V6NiIr (Pm-3) was studied in DFT-r2SCAN, where its perceptual lightness L* equals 85, its colour parameter a* equals 1, its b* (CIELAB color) equals 4 and its CIELAB chroma C* equals 4.
Within DFT-r2SCAN, Mg8AgZn2 (Immm) is found to have a perceptual lightness L* of 92, a colour parameter a* of 0.00, a b* (CIELAB color) of -1 and a CIELAB chroma C* of 1.
Within DFT-r2SCAN, Ca3Y3Ni4 (Amm2) is found to have a perceptual lightness L* of 79, a colour parameter a* of 1, a b* (CIELAB color) of -1 and a CIELAB chroma C* of 1.
In4GaSn2 (R-3m) was studied in DFT-r2SCAN, where its perceptual lightness L* equals 90, its colour parameter a* equals 3, its b* (CIELAB color) equals -2 and its CIELAB chroma C* equals 3.
YMg2AgAu4 (R-3m) was studied in DFT-r2SCAN, where its perceptual lightness L* equals 84, its colour parameter a* equals 5, its b* (CIELAB color) equals 7 and its CIELAB chroma C* equals 8.
Within DFT-r2SCAN, La10Ga3Bi3 (P-62m) is found to have a perceptual lightness L* of 74, a colour parameter a* of 1, a b* (CIELAB color) of 4 and a CIELAB chroma C* of 4.
Within DFT-r2SCAN, Y5In6 (Immm) is found to have a perceptual lightness L* of 79, a colour parameter a* of -1, a b* (CIELAB color) of -3 and a CIELAB chroma C* of 3.
Within DFT-r2SCAN, Au4Ge2Bi3 (P-1) is found to have a perceptual lightness L* of 88, a colour parameter a* of 0.00, a b* (CIELAB color) of 0.00 and a CIELAB chroma C* of 0.00.
Within DFT-r2SCAN, Sr2YS3 (P-3m1) is found to have a perceptual lightness L* of 27, a colour parameter a* of 28, a b* (CIELAB color) of -12 and a CIELAB chroma C* of 31.
Ca2Mg3Pd4 (Cmce) was studied in DFT-r2SCAN, where its perceptual lightness L* equals 82, its colour parameter a* equals 1, its b* (CIELAB color) equals 9 and its CIELAB chroma C* equals 9.
ordered YAu2In0.5Al1.5 (P-4m2) was studied in DFT-r2SCAN, where its perceptual lightness L* equals 73, its colour parameter a* equals 7, its b* (CIELAB color) equals 1 and its CIELAB chroma C* equals 7.
Pr2Zn5Sn (Cmcm) was studied in DFT-r2SCAN, where its perceptual lightness L* equals 76, its colour parameter a* equals 1, its b* (CIELAB color) equals -4 and its CIELAB chroma C* equals 4.
Zr10Ga6C (P-31m) was studied in DFT-r2SCAN, where its perceptual lightness L* equals 74, its colour parameter a* equals 3, its b* (CIELAB color) equals 3 and its CIELAB chroma C* equals 5.
Hf4RhIr3 (I4/mmm) was studied in DFT-r2SCAN, where its perceptual lightness L* equals 72, its colour parameter a* equals 7, its b* (CIELAB color) equals 11 and its CIELAB chroma C* equals 13.
Within DFT-r2SCAN, La2Pd3Zn4Sn (P-4m2) is found to have a perceptual lightness L* of 80, a colour parameter a* of -2, a b* (CIELAB color) of 7 and a CIELAB chroma C* of 7.
Pt2AgIn (P4/mmm) was studied in DFT-r2SCAN, where its perceptual lightness L* equals 80, its colour parameter a* equals 1, its b* (CIELAB color) equals 4 and its CIELAB chroma C* equals 4.
Within DFT-r2SCAN, Hf3Pd2CuAl3 (P-62m) is found to have a perceptual lightness L* of 80, a colour parameter a* of 3, a b* (CIELAB color) of 0.00 and a CIELAB chroma C* of 3.
Within DFT-r2SCAN, Rh4PdAl5 (P4/mmm) is found to have a perceptual lightness L* of 75, a colour parameter a* of 1, a b* (CIELAB color) of 10 and a CIELAB chroma C* of 11.
SrLaPd2Ge4 (Amm2) was studied in DFT-r2SCAN, where its perceptual lightness L* equals 73, its colour parameter a* equals 4, its b* (CIELAB color) equals 1 and its CIELAB chroma C* equals 4.
IrAl6Ge2 (P-62m) was studied in DFT-r2SCAN, where its perceptual lightness L* equals 83, its colour parameter a* equals 0.00, its b* (CIELAB color) equals -3 and its CIELAB chroma C* equals 3.
Within DFT-r2SCAN, La8PdIn2 (Immm) is found to have a perceptual lightness L* of 82, a colour parameter a* of 1, a b* (CIELAB color) of 1 and a CIELAB chroma C* of 1.
Within DFT-r2SCAN, HfIr4Zn2Sn (P4/mmm) is found to have a perceptual lightness L* of 76, a colour parameter a* of 3, a b* (CIELAB color) of 0.00 and a CIELAB chroma C* of 3.
Within DFT-r2SCAN, YAg2Zn10 (Fmmm) is found to have a perceptual lightness L* of 83, a colour parameter a* of 0.00, a b* (CIELAB color) of -1 and a CIELAB chroma C* of 1.
La5Pd2Al (I4/mcm) was studied in DFT-r2SCAN, where its perceptual lightness L* equals 83, its colour parameter a* equals -2, its b* (CIELAB color) equals 8 and its CIELAB chroma C* equals 8.
VW4Mo3 (Immm) was studied in DFT-r2SCAN, where its perceptual lightness L* equals 80, its colour parameter a* equals 3, its b* (CIELAB color) equals 1 and its CIELAB chroma C* equals 3.
Ti2RuS4 (C2/m) was studied in DFT-r2SCAN, where its perceptual lightness L* equals 70, its colour parameter a* equals 2, its b* (CIELAB color) equals 5 and its CIELAB chroma C* equals 5.
Mg2CrH6 (Fm-3m) was studied in DFT-r2SCAN, where its perceptual lightness L* equals 33, its colour parameter a* equals -4, its b* (CIELAB color) equals -22 and its CIELAB chroma C* equals 22.
Au3ZnSb2 (I4/mmm) was studied in DFT-r2SCAN, where its perceptual lightness L* equals 91, its colour parameter a* equals 1, its b* (CIELAB color) equals 1 and its CIELAB chroma C* equals 1.
Cu8Se3S3 (R-3m) was studied in DFT-r2SCAN, where its perceptual lightness L* equals 47, its colour parameter a* equals -12, its b* (CIELAB color) equals -17 and its CIELAB chroma C* equals 21.
Within DFT-r2SCAN, CuAgGa (P4/nmm) is found to have a perceptual lightness L* of 86, a colour parameter a* of 0.00, a b* (CIELAB color) of 3 and a CIELAB chroma C* of 3.
ScNb2Al (P4/mmm) was studied in DFT-r2SCAN, where its perceptual lightness L* equals 80, its colour parameter a* equals 2, its b* (CIELAB color) equals 0.00 and its CIELAB chroma C* equals 2.
Within DFT-r2SCAN, Cu2Au6In (C2/m) is found to have a perceptual lightness L* of 84, a colour parameter a* of 8, a b* (CIELAB color) of 11 and a CIELAB chroma C* of 13.